Simulation summary

ScPd2Zn3 (P6/mmm, no. 191); r2SCAN meta-GGA; width of hyperbolic range 0.00 eV; mean interband ε2 from 800 to 2500 nm 25
AcRhTcO6 (P312); r2SCAN meta-GGA; net magnetic moment 0.00 μB per atom
Na2MnHf2Se6 (C2/m, no. 12); r2SCAN+rVV10; sizes of spin moments (with spin-orbit coupling, Mn) 4.41 μB
CsC4O3N2H4I (P-1); r2SCAN meta-GGA; quadrupole coupling size (I) 97.4 MHz; highest NQR line (I) 28.7 MHz
C4H5N2O3P (P21/c); r2SCAN+rVV10; mean Bader charge (C) 0.40 e; mean Bader charge (H) 0.35 e; mean Bader charge (P) 3.70 e; mean Bader charge (O) -1.49 e; mean Bader charge (N) -1.28 e
C4H4CuN2O4Re (P2_1/c, no. 14); r2SCAN+rVV10; electron mass within layers 2.0 m_e; electron density of states mass 2.2 m_e; effective density of conduction states at 300 K 8.4e+19 per cm³; distance to the next conduction band 0.00 eV; hole mass 6.2 m_e; hole mass within layers 4.3 m_e
La3CuZn2 (P4/mmm); r2SCAN meta-GGA; plasma frequency 4.41 eV; rms Fermi velocity 4.49 ×10⁵ m/s; resistivity times mean free path 13.6 ×10⁻¹⁶ Ω m²; lowest plasma frequency 4.22 eV; highest plasma frequency 4.50 eV; resistivity times mean free path along best axis 13.3 ×10⁻¹⁶ Ω m²
Ag3Zn2Al6 (R-3m, no. 166); r2SCAN meta-GGA; permittivity at 633 nm (ε1) -31; permittivity at 633 nm (ε2) 22
CuZnCr4S8 (F-43m, no. 216); HSE06 hybrid DFT; calculated band gap 0.00 eV
Ni2RhPd (I4/mmm, no. 139); r2SCAN meta-GGA; magnetisation 0.71 T; spin polarisation at Fermi level -64 %
SrY3S4 (Cmmm); r2SCAN meta-GGA; absorption of a small sphere in water (400 to 700 nm) 53 μm²/μm³; absorption of a small sphere in water (700 to 1350 nm) 5.7 μm²/μm³
scandium monogermanide (ScGe) (Cmcm, no. 63); r2SCAN meta-GGA; unscreened plasma energy of free electrons 3.46 eV; least unscreened plasma energy over polarisations 2.73 eV; lowest plasmon 15.93 eV; sunlight absorbed by an opaque piece 50 %; daylight through a 10 nm film 29 %; width of hyperbolic range 0.00 eV